Calculated properties

## ZnPtF<sub>6</sub> in R-3, #148, (0001) slab, half a plane of Zn termination above 3 F, from the bulk band edges
r2SCAN results
VBM depth below vacuum: 9.6 eV

## Rb<sub>2</sub>Sb<sub>2</sub>Se<sub>3</sub>S in P1, #1, fluorine-for-selenium substitution (F<sub>Se</sub>), Wyckoff 1a (0.8, 0.63, 0.46), at the chemical potential limit that most favors the defect
r2SCAN+rVV10 with HSE06 band edges results
energy of defect formation with the Fermi level at the gap centre: 0.69 eV

## alpha-TeO<sub>2</sub>, vacancy on the oxygen sublattice (V<sub>O</sub>), growth conditions giving the lowest defect formation energy
r2SCAN with HSE06 band edges results
remark: further charges may be stable
energy of defect formation with the Fermi level at the gap centre: 1.12 eV

## E-type Gd<sub>2</sub>Si<sub>2</sub>O<sub>7</sub> in Pnma, #62, Gd–Si antisite pair, charge: 0
r2SCAN results
remark: ends as another defect, in which an exchanged atom lies far from the site that it was given
antisite pair formation energy (nearby sites): 4.52 eV

## WSeS in P-3m1, #164
r2SCAN+rVV10 results
average volume per atom: 19 Å³ per atom

## Hf<sub>2</sub>N<sub>2</sub>Se in P6<sub>3</sub>/mmc, #194, vacancy on the selenium sublattice (V<sub>Se</sub>)
DD-RSH-CAM results
remark: further charges may be stable
(2+/+) CTL above the VBM: 1.17 eV
(2+/+) CTL below the CBM: 0.38 eV
(+/0) CTL above the VBM: 1.54 eV
donor ionization energy (+/0): 0.01 eV

## NaAg2CeCl8 in P2/m
r2SCAN+rVV10 results
average volume per atom: 26 Å³ per atom

## CoPO3F·3H2O in P-1, (11-1) surface, ending in 2 O over 2 H
r2SCAN+U+rVV10 results
mean of the two principal surface stresses (tension positive): 0.5 N/m

## ZrGeTe<sub>4</sub> in Cmc2<sub>1</sub>, #36, iodine-for-tellurium substitution (I<sub>Te</sub>), Wyckoff 4a (0, 0.22, 0.42), at the chemical potential limit that most favors the defect
r2SCAN+rVV10 with HSE06 band edges results
energy of formation for net charge +1 with the electron chemical potential at the VBM: 0.65 eV
energy of formation for net charge 0 with the electron chemical potential at the VBM: 1.37 eV

## ScPSe<sub>2</sub>S<sub>2</sub> in P-1, #2, (010) slab, Se termination above S, from the bulk band edges
r2SCAN+rVV10 results
electron affinity χ: 4.9 eV

## B<sub>2</sub>S<sub>3</sub> in P2<sub>1</sub>/c, #14, (102) slab, B<sub>2</sub>S<sub>3</sub> termination above B<sub>2</sub>S<sub>3</sub>
r2SCAN+rVV10 results
calculated band gap energy at the crystal face: 2.26 eV

## ilmenite-type MgGeO<sub>3</sub> in R-3, #148, nitrogen-for-oxygen substitution (N<sub>O</sub>), growth conditions giving the lowest defect formation energy
r2SCAN with HSE06 band edges results
remark: further charges may be stable
energy of defect formation with the Fermi level at the gap centre: 3.28 eV

## GaAs, silicon–vacancy defect pair (Si<sub>Ga</sub>–V<sub>As</sub>)
HSE06 results
remark: Si_Ga–v_As can rearrange into a lower defect; v_As can rearrange into a lower defect
binding energy E<sub>b</sub> for p-type limit, E<sub>F</sub> = E<sub>v</sub> (positive if bound): -0.25 eV
binding energy E<sub>b</sub> for E<sub>F</sub> = E<sub>v</sub> + E<sub>g</sub>/2 (positive if bound): 0.18 eV
binding energy E<sub>b</sub> for neutral pair from neutral constituents (positive if bound): 1.13 eV

## Ag5BiO4 in P21/c, (10-1) surface, ending in half a plane of Ag over O, O, Ag2Bi, Ag2O4, Ag2Bi, O, O and 4 Ag, from the bulk band edges
HSE06 results
electron affinity χ: 2.9 eV

## LiNbCl<sub>6</sub> in R-3, #148, vacancy on the chlorine sublattice (V<sub>Cl</sub>), growth conditions giving the lowest defect formation energy
r2SCAN+rVV10 with HSE06 band edges results
remark: further charges may be stable; The perfect crystal gains by a distortion that a defect or a carrier set off in another calculation, so it is probably unstable at 0 K, and these numbers are for the undistorted form
energy of defect formation with the Fermi level at the gap centre: -0.06 eV

## In3S4 in Fd-3m, neutral S vacancy, S-rich
r2SCAN results
remark: Another defect let the crystal relax to a form that is 10 meV per atom lower, so the crystal may be unstable, though in a metal so small a gain may come from the sampling of k-points
unrelaxed E<sub>form</sub>: 2.58 eV

## CaPtSn in Pnma, #62, (100) slab, Ca termination above Sn
r2SCAN results
mean of the two principal surface stresses (tension positive): 1.1 N/m

## AuBe<sub>12</sub> in I4/mmm, #139, (100) slab, AuBe<sub>4</sub> termination above Be
r2SCAN results
WF: 5.0 eV

## Ni<sub>3</sub>In<sub>2</sub>S<sub>2</sub> in R-3m, #166, (0001) slab, In termination above S and, on the other side, S termination above Ni<sub>3</sub>In
r2SCAN results
average surface formation energy: 0.60 J m⁻²
directionally averaged mean tensile surface stress f: 1.1 N/m

## YCr<sub>4</sub>Al<sub>8</sub> in I4/mmm, #139, (100) slab, YAl<sub>4</sub> termination above Al and, on the other side, Al termination above Al and 4 Cr
r2SCAN results
average surface formation energy: 1.50 J m⁻²
directionally averaged mean tensile surface stress f: 0.9 N/m

## Si<sub>2</sub>ON<sub>2</sub> in Cmc2<sub>1</sub>, #36, titanium interstitial defect (Ti<sub>i</sub>)
r2SCAN with HSE06 band edges results
zero-phonon line for hole capture in charge state +1: 3.64 eV
relaxation energy E<sub>rel</sub> (hole capture, initial charge +1): 0.78 eV
mean phonon energy of the q → q + 1 hole-capture transition with q = +1: 79 meV
S (Huang–Rhys, lower bound) for h⁺ capture at q = +1: 9.8
classical barrier height E<sub>b</sub> for nonradiative h⁺ capture at q = +1: 2.65 eV
photoluminescence peak energy for radiative recombination of a valence-band hole with the defect in charge state +1: 2.87 eV

## NaNdTiO4 in P4/nmm, Co on Ti's site
r2SCAN with HSE06 band edges results
remark: further charges may be stable; The perfect crystal gains by a distortion that a defect or a carrier set off in another calculation, so it is probably unstable at 0 K, and these numbers are for the undistorted form
number of unpaired electrons per defect of charge +2: 1
number of unpaired electrons per defect of charge +1: 2
number of unpaired electrons per defect of charge -1: 4
number of unpaired electrons per defect of charge -2: 3

## ferroelectric orthorhombic HfO<sub>2</sub>, scandium–titanium defect pair (Sc<sub>Hf</sub>–Ti<sub>Hf</sub>)
r2SCAN results
remark: the host may rearrange around Sc_Hf–Ti_Hf(+2); the host may rearrange around Sc_Hf(+1)
binding energy E<sub>b</sub> for (Sc<sub>Hf</sub>-Ti<sub>Hf</sub>)[2+] formed from Sc<sub>Hf</sub>[+] + Ti<sub>Hf</sub>[+] (positive if bound): 0.01 eV

## double perovskite Sr<sub>2</sub>FeWO<sub>6</sub>
r2SCAN+U results
energy above the convex hull: 0.0 meV/atom
ρ<sub>calc</sub>: 6.69 g cm⁻³